{"compound": "AuCu2", "space_group": "Immm", "method": "DFT (LDA)", "electronic DOS in a window of about ±0.2 eV centered on the Fermi energy [states/eV per atom]": 0.272, "avg. Fermi velocity v_F [10⁵ m/s]": 10.05}